Calculated properties

P2_1/m MoTe2(001)/Cc Cu2SiS3(010) stack by r2SCAN+rVV10 (remark: this method failed a lab check: work of separation) → W_sep 0.24 J m⁻²
P4/mmm BaNb4O6(001)/P6_3/m Si3N4(10-10) stack by r2SCAN+rVV10 → shortest nearest-neighbour distance across the interface 1.62 angstrom, interface dipole potential step ΔV -2.82 eV
P-3m1 TiSe2(0001) on P41212 TeO2(101) by r2SCAN+rVV10 → shortest nearest-neighbour distance across the interface 3.17 angstrom, interface dipole potential step ΔV 0.01 eV
film of P6_3mc CdS(10-10) on C2/m As2Te3(100) by r2SCAN+rVV10 with HSE06 band edges → valence band offset ΔEv (positive if lower in As2Te3) -1.19 eV, conduction band offset ΔEc (positive if lower in As2Te3) 0.34 eV
tin substituted for aluminum or gallium at the interface between AlAs and the GaAs(001) substrate, 0.78×10¹⁴ per cm² by r²SCAN → impurity segregation energy (interface minus bulk GaAs) 0.07 eV, impurity segregation energy (interface minus bulk AlAs) -0.01 eV
Mg2Er on 6H-SiC(0001) by r²SCAN → interfacial energy γ 0.88 J m⁻²
Bi(0001) coating on rock salt-structured ZrN(001) by r2SCAN+rVV10 → W_sep 0.97 J m⁻², work of adhesion (capped at twice the metal surface energy) 0.62 J m⁻², Young–Dupré contact angle 0 degrees
Al0.5Y0.5O1.29N0.14/Ge interface by r2SCAN with hybrid band edges (remark: a learned potential made the glass; this method failed its lab check) → conduction band offset (Al0.5Y0.5O1.29N0.14 relative to Ge) 2.642 eV, valence band offset (hole barrier) 2.221 eV
largely disordered V3Y on amorphous Al2O3 by r2SCAN with HSE06 band edges (remark: a learned potential made the glass; doubtful) → Schottky barrier to the valence band 4.944 eV
Im-3m Nb(100) on Fm-3m MgO(100) by r2SCAN+rVV10 → shortest nearest-neighbour distance across the interface 2.44 angstrom, interface dipole potential step ΔV 1.96 eV
film of P4/nmm PbClF(001) on F-43m SiC(110) by r2SCAN+rVV10 with HSE06 band edges → valence band offset ΔEv (positive if lower in SiC) -1.76 eV
P63/mmc TlInS2(0001) on Fm-3m LiI(111) by r2SCAN+rVV10 → W_sep 0.23 J m⁻², shortest nearest-neighbour distance across the interface 2.77 angstrom, interface dipole potential step ΔV -0.03 eV
Sc5Si3/Si(111) Schottky junction, with Au segregated at the interface by r²SCAN → interfacial energy γ 0.51 J m⁻²
Rh2Si on SiGe(110) by r²SCAN → interfacial energy γ 0.40 J m⁻²
β-(AlxGa1−x)2O3 (x = 0.375)/β-AlxIn1−xGaO3 (x = 0.75) heterostructure, pseudomorphic on β-Ga2O3(001) by a dielectric-dependent hybrid + spin-orbit coupling → conduction band offset ΔEc (positive if lower in β-Al0.75Ga1.25O3) -0.207 eV, calculated Eg(β-Al0.75Ga1.25O3) 5.714 eV, calculated Eg(β-Al0.75In0.25GaO3) 5.496 eV
Rh(111) coating on monoclinic tungsten trioxide-structured WO3(−101) by r2SCAN+rVV10 → interface distance d_int 1.63 angstrom
Bi(0001) coating on trigonal boria-structured B2O3(01−11) by r2SCAN+rVV10 with HSE06 band edges → Schottky barrier to the conduction band 2.75 eV
Pnma Ru2Si(001)/P4_2/mnm SnO2(110) stack by r2SCAN+rVV10 → shortest nearest-neighbour distance across the interface 1.74 angstrom, interface dipole potential step ΔV -1.43 eV
InBi/ZnO(000-1) Schottky junction by r2SCAN with HSE06 band edges (remark: this method failed its lab check) → Schottky barrier to the conduction band 0.46 eV, Schottky barrier to the valence band 2.04 eV
Fm-3m Mg2Si(110)/F-43m AlSb(110) stack by r2SCAN+rVV10 → W_sep 1.62 J m⁻², shortest nearest-neighbour distance across the interface 2.49 angstrom, interface dipole potential step ΔV -0.64 eV
I4/mcm Ta2Ni(101)/Pnma CaH2(011) stack by r2SCAN+rVV10 (remark: this method failed a lab check: work of separation) → W_sep 2.27 J m⁻²
Al2O3 covered by TiW by r²SCAN (remark: a learned potential made the glass; this method failed a lab check: effective work function on HfO₂) → Φm,eff 3.721 eV
Sc3Si5 on AlGaN2(0001) by r²SCAN → interfacial energy γ -0.39 J m⁻²
monolayer ZrSe2 on Rh(100) by r2SCAN+rVV10 → Wad (unrelaxed) 1.563 J m⁻², vertical distance between the monolayer and the surface 2.173 angstrom, work function Φ of the contact 5.201 eV, E_vac(with sheet) − E_vac(without sheet) -0.080 eV